Simulation summary

- baddeleyite-type hafnium oxide, interstitial ruthenium atom, charge -1, spin 1/2, about C1 symmetry, nucleus: Hf with 7 O at 2.06 to 2.32 Å and 1 Ru at 2.68 Å, 2.68 Å from the atom with the most spin: DD-PBE0 on HSE06 geometries (remark: hardly checked against measurements for such a metal; this charge is never the stable one; the isotropic part lacks core polarization) isotropic ¹⁷⁷Hf hyperfine coupling a 9.83 MHz, axial ¹⁷⁷Hf hyperfine coupling b (A∥ = a + 2b) 1.59 MHz